DFT results

Ba7Ti2Ta4O21 (R-3m) was studied in r2SCAN, where its modulus of rigidity equals 62.8 GPa, its Young's modulus E equals 162 GPa, its Poisson's coefficient ν equals 0.29, its mass density equals 7.37 g/cm3, its bulk modulus (K) equals 128 GPa and its elastic anisotropy (universal index) equals 1.1.
CuSbF6 (P-31c) was studied in r2SCAN, where its negative of the ratio of the real to the imaginary part of the permittivity at 633 nm equals 0.87, its total solar absorptance of an opaque surface equals 73 %, its T_vis of a 10 nm film equals 95 %, its energy width ΔE of the hyperbolic window equals 0.00 eV and its mean imaginary dielectric constant ε₂ due to interband transitions at wavelengths of 800 to 2500 nm equals 5.6.
Within r2SCAN, ordered MgW0.5Mo0.5N2 (P-6m2) is found to have a closest Mo–N contact distance of 2.12 Å, a closest W–N contact distance of 2.12 Å and a closest Mg–N contact distance of 2.15 Å.
Within r2SCAN, NdNi2As2 (I4/mmm) is found to have a number of 5d electrons per neodymium atom in filled states of 2.4, an occupied Nd 5d band centre relative to EF of -3.09 eV, a number of 3d electrons per nickel atom in filled states of 8.9, an occupied Ni 3d band centre relative to EF of -2.13 eV, a number of 4s electrons per arsenic atom in filled states of 1.6 and an occupied As 4s band centre relative to EF of -12.30 eV.
BaCoAs2 (Fmm2) was studied in r2SCAN, where its magnetic moment per atom equals 0.00 μB/atom.
CrPt9Sb2 (P4/mmm) was studied in r2SCAN, where its magnetic moment per atom equals 0.00 μB/atom.
Within r2SCAN, ordered Nb2Sn0.5Ge0.5C (P-6m2) is found to have an interband imaginary permittivity ε″ at 3 eV of 18 and an interband imaginary permittivity ε″ at 5 eV of 12.
FePt (C2/m) was studied in r2SCAN, where its elastic constant C46 equals 21.0 GPa.
Within r2SCAN, Ni2PdSe4 (P-1) is found to have a nickel 3d density of states at the Fermi energy per eV per nickel atom of 0.70, a palladium 4d density of states at the Fermi energy per eV per palladium atom of 0.40 and a selenium 4p density of states at the Fermi energy per eV per selenium atom of 0.44.
Within r2SCAN, CeYS2F2 (P4mm) is found to have a total solar absorptance of an opaque surface of 81 %, a T_vis of a 10 nm film of 89 % and a mean imaginary dielectric constant ε₂ due to interband transitions at wavelengths of 800 to 2500 nm of 0.47.
Within r2SCAN, Nb4C2BiAs (P-6m2) is found to have a number of 4d electrons per niobium atom in filled states of 4.1, an occupied Nb 4d band centre relative to EF of -3.45 eV, a number of 2p electrons per carbon atom in filled states of 3.2, an occupied C 2p band centre relative to EF of -4.62 eV, a number of 6s electrons per bismuth atom in filled states of 1.7 and an occupied Bi 6s band centre relative to EF of -11.85 eV.
Within r²SCAN+rVV10, Ca5PoSe4 (I4/m) is found to have a ΔEf of -2.16 eV/atom.
Within r2SCAN, Ni2PtSi4 (R-3m) is found to have a DOS at the Fermi level (SOC included) of 0.25 per eV per atom and a cohesive energy Ec including the spin-orbit interaction of 5.17 eV/atom.
MoHS (P21/m) was studied in r²SCAN+rVV10, where its interband imaginary permittivity ε″ at 3 eV equals 8.2 and its interband imaginary permittivity ε″ at 5 eV equals 7.4.
Within r2SCAN, B2 TiNi (Pm-3m) is found to have a bulk modulus B of 175 GPa. In the lab, it shows a bulk modulus of 140 GPa (B2).
Within r2SCAN, K4BaSi3O9 (Ama2) is found to have a V/N of 15.9 A^3/atom.
Within r²SCAN+U, RaNp(PO4)2 (C2/c) is found to have a magnetic moment per atom of 0.00 μB/atom.
Y2MgSnN (P4/mmm) was studied in r2SCAN, where its avg. Bader vol. (Y) equals 16.2 Å³, its avg. Bader vol. (Mg) equals 6.8 Å³, its avg. Bader vol. (Sn) equals 44.6 Å³ and its avg. Bader vol. (N) equals 17.9 Å³.
CsLaPdO3 (C2/m) was studied in r2SCAN, where its effective electron mass in the b direction equals 0.18 m_0, its effective mass of conduction electrons along a direction inclined 7° to the reciprocal lattice vector a* equals 2.9 m_0 and its conduction-band effective mass at 7° from the c axis equals 20 m_0.
Within r²SCAN+rVV10, Ba4Zn3 (I4/mmm) is found to have an interband imaginary permittivity ε″ at 0.5 eV of 53, an interband imaginary permittivity ε″ at 0.75 eV of 39, an interband imaginary permittivity ε″ at 1 eV of 29, an interband imaginary permittivity ε″ at 1.25 eV of 22, an interband imaginary permittivity ε″ at 1.5 eV of 17 and an interband imaginary permittivity ε″ at 2 eV of 11.
Ag3P2S8 (P-3m1) was studied in r²SCAN+rVV10, where its avg. Bader charge (Ag) equals 0.60 e, its avg. Bader charge (P) equals 1.72 e and its avg. Bader charge (S) equals -0.66 e.
Cu6InO8Cl (Fm-3m) was studied in r2SCAN, where its absolute value of the nuclear quadrupole coupling constant of indium equals 31.9 MHz, its highest In NQR frequency equals 5.29 MHz, its zz component of the Cl electric-field-gradient tensor in its principal axis system equals -0.43 ×10²¹ V/m², its Cl quadrupolar asymmetry parameter ηQ equals 0.93, its absolute value of the nuclear quadrupole coupling constant of chlorine equals 0.858 MHz and its highest Cl NQR frequency equals 0.487 MHz.
Within r2SCAN, LaFeSb2 (Pmma) is found to have a largest magnetic moment from the spin density integrated over an atomic sphere of 3.02 μ_B.
Within r2SCAN, Zr2CuGa2 (P4/mbm) is found to have a g(EF) of 0.39 per eV per atom.
Within r²SCAN+U+rVV10, RbHgFe2Cl8 (C2/m) is found to have a computed Eg (direct) of 0.86 eV and a computed SOC-corrected band gap of 0.33 eV.
SrPt2InSi (P4/nmm) was studied in r2SCAN, where its elastic constant C11 equals 146 GPa, its elastic constant C12 equals 75.0 GPa, its elastic constant C13 equals 103 GPa, its elastic constant C33 equals 148 GPa, its elastic constant C44 equals 37.5 GPa and its elastic constant C66 equals 21.2 GPa.
Mg8Ag (I4/mmm) was studied in r2SCAN, where its g(EF) equals 0.38 per eV per atom.
Within r2SCAN, Rb2AgYF6 (P2_1/c) is found to have a closest Y–F contact distance of 2.17 Å, a closest Ag–F contact distance of 2.43 Å and a closest Rb–F contact distance of 2.82 Å.
Within r2SCAN, Zr2MnRu (Fm-3m) is found to have a ΔEf of -0.30 eV/atom.
Within r2SCAN, RuAgZn2 (P4/mmm) is found to have a 450 nm reflectance of 43 %, a 550 nm reflectance of 44 %, a 633 nm reflectance of 52 % and a 650 nm reflectance of 53 %.
ordered Ba0.5Ca0.5LaTe2 (P2/m) was studied in r²SCAN+rVV10, where its occupied Te 5s band centre relative to EF equals -12.02 eV, its number of 5p electrons per tellurium atom in filled states equals 4.9 and its occupied Te 5p band centre relative to EF equals -3.74 eV.
Bi2MgFeO6 (R3) was studied in r²SCAN+U, where its ΔEf equals -1.68 eV/atom.